formula, symmetry, case, functional, remark, result
hexagonal silver silicide Ag₅Si, #189, -, r²SCAN, -, density 9.331 g/cm³; mean distance to the nearest neighbour 2.838 Å; lattice constant a 4.995 Å; lattice constant c 4.673 Å; mean distance from the Ag site to its 12 nearest neighbours 2.879 Å
orthorhombic ordered ScLaSb₀.₇₅As₀.₂₅, #38, -, GGA-PBEsol, -, density 6.431 g/cm³; mean distance to the nearest neighbour 2.876 Å; lattice constant a 6.042 Å; lattice constant b 6.043 Å; lattice constant c 16.63 Å; mean distance from the Sc site to its first shell of neighbours 3.325 Å
orthorhombic Ru₇Ag intermetallic, #42, -, GGA-PBEsol, -, density 12.36 g/cm³; mean distance to the nearest neighbour 2.617 Å; lattice constant a 5.400 Å; lattice constant b 8.621 Å; lattice constant c 9.409 Å; mean distance from the Ru site to its 12 nearest neighbours 2.684 Å
cubic Y₄Ir₇Pb₆ intermetallic, #229, uniaxially strained by +0.5% along [001], r²SCAN, -, density 13.96 g/cm³; mean distance to the nearest neighbour 2.857 Å; shortest distance from Ir to its first shell of neighbours 2.767 Å; longest distance from Ir to its first shell of neighbours 3.144 Å; mean transverse strain -0.132 %
A15 Mo₃Pt, -, -2% (001) biaxial strain, r²SCAN, -, density 13.25 g/cm³; mean distance to the nearest neighbour 2.529 Å; shortest distance from Mo to its first shell of neighbours 2.424 Å; longest distance from Mo to its first shell of neighbours 3.073 Å; strain normal to the (001) plane 1.406 %
Au2Te2Se, C2/m, -, r²SCAN, "doubtful: the cells may differ in a second way, such as a distortion that only some of them made, so their differences needn't come from the stated change", density 10.18 g/cm³; lattice constant c 8.557 Å
tetragonal LaCoGeN, #129, -, r²SCAN, -, density 7.454 g/cm³; mean distance to the nearest neighbour 2.149 Å; lattice constant a 3.854 Å; lattice constant c 8.534 Å; mean distance from the Co site to its 4 nearest neighbours 2.293 Å
cubic MnAl₁₂ intermetallic, #204, +1.5% (001) biaxial strain, r²SCAN, -, density 3.031 g/cm³; mean distance to the nearest neighbour 2.655 Å; shortest distance from Mn to its first shell of neighbours 2.641 Å; longest distance from Mn to its first shell of neighbours 2.665 Å; strain normal to the (001) plane -0.843 %